compound & case & theory & remark & result \\
\hline
low-cristobalite SiO$_2$ (101) facet terminated by single silanols at 4.9/nm² & Hf atom (in Cl2Hf; bonded to 2 Cl, and to 2 O of the surface) of the adsorbed product of the step O-H* + O-HfCl3* → (O)2HfCl2* + HCl (earlier: HfCl4 binds at O-H and loses Cl as HCl), adsorption density 0.61 nm⁻² & r2SCAN ΔSCF on r2SCAN+rVV10 geometries & its lab check passed, but had no case like this; its calibration, in a metal, may not carry over; the product may have lower forms; less sure for a transition metal in a compound & Hf 4f7/2 core-level binding energy (CLBE, from the surface's pre-adsorption vacuum level, aligned to one measured peak) 23.29 eV \\
hydroxylated monoclinic HfO$_2$($\bar{1}$11) surface (2.3 terminal OH/nm², 2.3 bridging OH/nm²) & surface Hf atom (bonded to 6 O, and to I of the adsorbate; 1.6 Å below the adsorbate-free surface's top heavy atom) beside intact adsorbed EtI, adsorption density 0.76 nm⁻² & r2SCAN ΔSCF on r2SCAN+rVV10 geometries & its lab check passed, but had no case like this; its calibration, in a metal, may not carry over; less sure for a transition metal in a compound & Hf 4f7/2 core-level binding energy (CLBE, from the surface's pre-adsorption vacuum level, aligned to one measured peak) 21.55 eV \\
hydroxylated (0001) surface of α-Al$_2$O$_3$ with a bridging OH density of 15.3 nm⁻² & Hf atom (bonded to 4 O, and to O of the surface) of intact adsorbed Hf(OEt)4, adsorption density 0.73 nm⁻² & HSE06 ΔSCF on r2SCAN+rVV10 geometries & its lab check passed, but had no case like this; its calibration, in a metal, may not carry over; less sure for a transition metal in a compound & Hf 4f7/2 core-level binding energy (CLBE, from the surface's pre-adsorption vacuum level, aligned to one measured peak) 20.87 eV \\
β-Si$_3$N$_4$(0001) termination carrying 6.0 NH$_2$ + 6.0 NH per nm² & Hf atom (in C6H16HfN2; bonded to 2 N, and to 3 N of the surface) of the adsorbed product of the step N-H* + N-Hf(NEtMe)3* → (N)2Hf(NEtMe)2* + HNEtMe (earlier: Hf(NEtMe)4 binds at N-H and loses NEtMe as HNEtMe), adsorption density 0.67 nm⁻² & HSE06 ΔSCF on r2SCAN+rVV10 geometries & its lab check passed, but had no case like this; its calibration, in a metal, may not carry over; the product may have lower forms; less sure for a transition metal in a compound & Hf 4f7/2 core-level binding energy (CLBE, from the surface's pre-adsorption vacuum level, aligned to one measured peak) 19.19 eV \\
pristine W(110) & Hf atom (bonded to 4 F, and to W of the surface) of intact adsorbed HfF4, adsorption density 0.88 nm⁻² & RPBE ΔSCF on r2SCAN+rVV10 geometries & its lab check passed, but had no case like this; its calibration, in a metal, may not carry over; less sure for a transition metal in a compound & Hf 4f7/2 core-level binding energy relative to E$_F$ (calibrated against one experimental peak) 15.59 eV \\